| Formula | Symmetry | Case | Method | Remark | Result |
|---|---|---|---|---|---|
| [Ce(NO₃)(H₂O)₈]2+ in water | - | capped square antiprismatic, doublet, ligand bound by 1 O; ligand, in any protonation state: nitrate | B3LYP-D4/C-PCM with no outer waters | - | highest ν_harm 3840 cm⁻¹ |
| H-transfer step from adsorbed CH₃CH(CH₃)OH to the Ru(0001) surface, CH₃CH(CH₃)OH* → CH₃CH(CH₃)O* + H* | - | - | RPBE//rev-vdW-DF2 | not checked against measurements | reaction energy E_rxn, non-interacting separate adsorbates -0.51 eV |
| SiO₂ on the {0001} faces of 4H-SiC (structural model 3) | - | C atom (bonded to 1 F at 1.43 Å and 3 Si at 1.89 Å; bonded to the added F; 0.8 Å into the 4H-SiC from the interface at the C face (000-1) of 4H-SiC) at a C dangling bond (backed by three Si) with added F (charge 0; at the interface at the C face (000-1) of 4H-SiC) in a stack | HSE06 ΔSCF | atoms' shifts narrowly missed their lab check; one small model of the interface | E_B(C 1s, with defect) − E_B(C 1s, same atom without defect) 1.81 eV |
| a-InGaZnO₄ slab with 6.9 surface OH per nm² | - | reaction O-H* + HfCl4 → O-HfCl3* + HCl at a full inhibitor layer of aniline (bound by aniline + OH* → C6H6N* + H2O; 4.3 per nm²), slab cell with a surface area of 1.16 nm² | optB88-vdW//r²SCAN+rVV10 | not checked against measurements; from a constrained structure, not a true saddle; one patch of a glass that a learned potential made; the slab has a lower form; the top may be a constrained point on the way into the layer | ΔE‡ relative to the separated reactants 0.87 eV; activation barrier from the adsorbed state 1.54 eV; inhibitor-induced shift in transition-state energy (inhibited minus uninhibited surface, each at its best site) 2.53 eV |
| hexagonal germanium oxide | - | hydrogen-vacancy pair (Hᵢ–V_Ge), most stable geometry for each charge state | hybrid DFT (HSE06) | not checked against measurements | ΔE_form at ε_vol = -1.5% (hydrostatic), q = -1, E_F at VBM -48 meV; ΔE_form at ε_vol = +1.5% (hydrostatic), q = -1, E_F at VBM 42 meV; change in defect formation energy at -2% biaxial strain in the (001) plane for charge state -1, with the Fermi level at the VBM -233 meV; change in defect formation energy at +2% biaxial strain in the (001) plane for charge state -1, with the Fermi level at the VBM 178 meV; ΔE_form (-1% strain, uniaxial stress ∥ [100], q = -1, E_F at VBM, most stable orientation) -115 meV; ΔE_form (+1% strain, uniaxial stress ∥ [100], q = -1, E_F at VBM, most stable orientation) -26 meV |
| β-trisilicon tetranitride | - | antimony-on-nitrogen substitution (Sb_N), N site, CN = 3 (Si), d_avg = 1.74 Å, M = 1 μB (q = -3), 0 μB (q = -4) | HISS | it has rearranged away from the named sites; one charge is never the lowest (negative U); an unsure charge correction; such values missed their lab check | Franck-Condon photoionization energy for electron release from charge -4 1.86 eV; E_em for hole capture at q = -4 (vertical, if radiative) 4.76 eV |
| clean 2×1-reconstructed Si(001) surface with one Sn impurity just beneath the reaction site | - | reaction SiH2Cl2(g) → SiHCl2* + H* (dissociative adsorption) at the two atoms of one dimer (bare Si and bare Si), lateral cell area of 2.36 nm² | transition-state theory on RPBE//r²SCAN+rVV10 | r2SCAN+rVV10 missed its lab check on barriers | lg(r/s⁻¹) per free surface site, gas → TS, 1 Torr, 400 °C -2.1; lg(r/s⁻¹) per free surface site, gas → TS, 1 Torr, 600 °C -1.3; lg(r/s⁻¹) per free surface site, gas → TS, 1 Torr, 800 °C -0.7; lg(r/s⁻¹) per free surface site, gas → TS, 1 Torr, 1000 °C -0.3 |
| Ni2Si | Pnma | Ni vacancy | DFT (PBEsol) | the same calculation in r2SCAN missed its lab check on diffusion in compounds | E_f,eff (300 °C, stoichiometric composition) 0.90 eV |